Computed values

Calculations on Ru4Ir3 [R-3m] with GGA-PBEsol yield an enthalpy of formation of 0.00 eV per atom. With GGA-PBEsol, we obtain for SnSi2O6 [No. 5] (-1.6% biaxial strain in the (001) plane) an energy difference ΔE with respect to the unstrained lattice of 1.822 meV atom⁻¹ and a mean in-plane stress (negative in compression) of -0.973 GPa. With PET-OMat-S (machine-learned potential), we obtain for NaCaAsO4 [Pnma] (+3% biaxial strain in the (001) plane) an energy difference ΔE with respect to the unstrained lattice of 8.901 meV atom⁻¹ and a mean in-plane stress (negative in compression) of 3.077 GPa. Calculations on In4Te2SeS [P3m1] (+3% biaxial strain in the (0001) plane) with PET-MAD-S 1.6+D3(BJ) (machine-learned potential) yield an atomic volume of 32.8 Å^3/atom. With RPBE, we obtain for scheelite HfGeO4 (remark: doubtful) a mh* (harmonic average over directions) of 1.477 m_e. With SevenNet-0 (machine-learned potential), we obtain for Li3LaPAs [P3m1] an atomic volume of 18.8 Å^3/atom. Calculations on TiO2-II [No. 60] (+3% biaxial strain in the (010) plane) with Buckingham (force field) yield an energy difference ΔE with respect to the unstrained lattice of 20.54 meV atom⁻¹ and a mean in-plane stress (negative in compression) of 10.72 GPa. Calculations on YAlN2 [P-6m2] with r²SCAN yield an atomic volume of 14.0 Å^3/atom.